Computed values

Within DFT-r2SCAN, Tl2CdGeS4 (I-42m) is found to have a V/N of 25.2 Å3/atom.

Within DFT-r2SCAN, Hf2GeSeS4 (P21/m) is found to have a total magnetic moment per atom of 0.00 μB/atom.

ordered SrTe0.4S0.6 (R-3m) was studied in r2SCAN+rVV10, where its ΔE vs. competing phases equals 40 meV/atom.

Within DFT-r2SCAN, Ag2HgSnS4 (I-42m) is found to have a total magnetic moment per atom of 0.00 μB/atom.